Compound & Case & Theory & Remark & Mean phonon-defect scattering rate τ⁻¹ at a frequency of 3 THz [ns⁻¹] & Mean phonon-defect scattering rate τ⁻¹ at a frequency of 4 THz [ns⁻¹] & Mean phonon-defect scattering rate τ⁻¹ at a frequency of 6 THz [ns⁻¹] & Mean phonon-defect scattering rate τ⁻¹ at a frequency of 8 THz [ns⁻¹] & Mean phonon-defect scattering rate τ⁻¹ at a frequency of 12 THz [ns⁻¹] & Mean phonon-defect scattering rate τ⁻¹ at a frequency of 16 THz [ns⁻¹] \\
\hline
bromellite (BeO) & La substitutional on Be, charge +1, defect conc. 1E20 cm-3, w/o free-carrier scattering & PBEsol (partly with r²SCAN force constants) + T-matrix and Boltzmann transport & the same calculation in r2SCAN missed its lab check on dopants that give free carriers; the defect's scattering is probably a little low & 300 & 160 & 66 & 90 & 160 & 190 \\